Q: What does r2SCAN+rVV10 give for Na₄BiSb₃Te₈ (space group R3̄m)?
A: The average Bader volume per Na atom is 10.3 Å^3, the average Bader volume per Bi atom is 26.0 Å^3, the average Bader volume per Sb atom is 25.0 Å^3 and the average Bader volume per Te atom is 45.0 Å^3.

Q: What does r²SCAN give for Ti₆MnAs₂ (space group P6̄2m)?
A: The average Bader volume per Ti atom is 12.1 Å^3, the average Bader volume per Mn atom is 22.0 Å^3 and the average Bader volume per As atom is 23.8 Å^3.

Q: What does r²SCAN give for Ca₆Ga₂Sn (space group Immm)?
A: The average Bader volume per Ca atom is 19.0 Å^3, the average Bader volume per Ga atom is 50.2 Å^3 and the average Bader volume per Sn atom is 64.4 Å^3.

Q: What does r²SCAN give for Ni2RuRh (space group I-4m2)?
A: The average Bader volume per Ni atom is 10.2 Å^3, the average Bader volume per Ru atom is 13.8 Å^3 and the average Bader volume per Rh atom is 13.9 Å^3.

Q: What does r²SCAN give for CaMg11Zn (space group C2/m)?
A: The average Bader volume per Ca atom is 17.6 Å^3, the average Bader volume per Mg atom is 16.8 Å^3 and the average Bader volume per Zn atom is 61.3 Å^3.

Q: What does r²SCAN give for Y₃NiSi₃ (space group C2/m)?
A: The average Bader volume per Y atom is 16.1 Å^3, the average Bader volume per Ni atom is 16.6 Å^3 and the average Bader volume per Si atom is 24.4 Å^3.

Task: estimate the r²SCAN result for Bi2Ti3(PO4)6 (space group R3).
Answer: average Bader volume per Bi atom 20.2 Å^3, average Bader volume per Ti atom 7.0 Å^3, average Bader volume per P atom 2.8 Å^3 and average Bader volume per O atom 15.7 Å^3

Task: estimate the r²SCAN result for Y₂AsSe (space group R3̄m).
Answer: average Bader volume per Y atom 15.9 Å^3, average Bader volume per As atom 33.1 Å^3 and average Bader volume per Se atom 32.7 Å^3

Task: estimate the r2SCAN+rVV10 result for RhZr₂Te₄ (space group C2/m).
Answer: average Bader volume per Rh atom 17.8 Å^3, average Bader volume per Zr atom 15.4 Å^3 and average Bader volume per Te atom 31.8 Å^3

Q: What does r²SCAN give for Ca3Mg2Ga4 (space group C2/m)?
A: The average Bader volume per Ca atom is 15.7 Å^3, the average Bader volume per Mg atom is 9.4 Å^3 and the average Bader volume per Ga atom is 37.6 Å^3.

Q: What does r2SCAN+rVV10 give for PbHSe (space group P2₁/c)?
A: The average Bader volume per Pb atom is 29.0 Å^3, the average Bader volume per H atom is 9.2 Å^3 and the average Bader volume per Se atom is 34.8 Å^3.

Q: What does r²SCAN give for La₃Pd₄Zn₇ (space group C2/m)?
A: The average Bader volume per La atom is 21.6 Å^3, the average Bader volume per Pd atom is 22.3 Å^3 and the average Bader volume per Zn atom is 16.3 Å^3.

Q: What does r²SCAN give for LiPtIn₂ (space group Fm3̄m)?
A: The average Bader volume per Li atom is 3.5 Å^3, the average Bader volume per Pt atom is 26.0 Å^3 and the average Bader volume per In atom is 20.3 Å^3.

Task: estimate the r²SCAN result for NiPt₆Cu₂ (space group Fmmm).
Answer: average Bader volume per Ni atom 9.9 Å^3, average Bader volume per Pt atom 16.1 Å^3 and average Bader volume per Cu atom 9.9 Å^3

Q: What does r²SCAN give for AuGeSiP₃ (space group Cm)?
A: The average Bader volume per Au atom is 23.9 Å^3, the average Bader volume per Ge atom is 16.5 Å^3, the average Bader volume per Si atom is 9.5 Å^3 and the average Bader volume per P atom is 23.0 Å^3.

Q: What does r²SCAN give for Ba₃(AsO₄)₂ (space group R3̄m)?
A: The average Bader volume per Ba atom is 23.0 Å^3, the average Bader volume per As atom is 7.6 Å^3 and the average Bader volume per O atom is 15.2 Å^3.

Q: What does r2SCAN+rVV10 give for GaUCl6 (space group C2/m)?
A: The average Bader volume per Ga atom is 22.4 Å^3, the average Bader volume per U atom is 17.4 Å^3 and the average Bader volume per Cl atom is 32.5 Å^3.

Q: What does r²SCAN give for Th₂S₃ (space group Pnma)?
A: The average Bader volume per Th atom is 22.1 Å^3 and the average Bader volume per S atom is 24.4 Å^3.

Task: estimate the r²SCAN result for InGa2 (space group I4/mmm).
Answer: average Bader volume per In atom 23.0 Å^3 and average Bader volume per Ga atom 19.6 Å^3

Task: estimate the r2SCAN+rVV10 result for Ba₃Sn₂Bi₃ (space group C2/m).
Answer: average Bader volume per Ba atom 30.0 Å^3, average Bader volume per Sn atom 37.7 Å^3 and average Bader volume per Bi atom 44.8 Å^3

Q: What does r²SCAN give for ordered Sr₀.₅Ca₀.₅F₂ (space group P4/mmm)?
A: The average Bader volume per Sr atom is 15.9 Å^3, the average Bader volume per Ca atom is 11.7 Å^3 and the average Bader volume per F atom is 15.2 Å^3.

Task: estimate the r²SCAN result for 2H delafossite CuInO₂.
Answer: average Bader volume per Cu atom 17.3 Å^3, average Bader volume per In atom 11.8 Å^3 and average Bader volume per O atom 12.8 Å^3

Q: What does r2SCAN+rVV10 give for KBaCrS₄ (space group P2₁/m)?
A: The average Bader volume per K atom is 21.6 Å^3, the average Bader volume per Ba atom is 25.7 Å^3, the average Bader volume per Cr atom is 9.9 Å^3 and the average Bader volume per S atom is 32.0 Å^3.

Task: estimate the r²SCAN result for CuZnF6 (space group R-3).
Answer: average Bader volume per Cu atom 6.5 Å^3, average Bader volume per Zn atom 7.6 Å^3 and average Bader volume per F atom 13.1 Å^3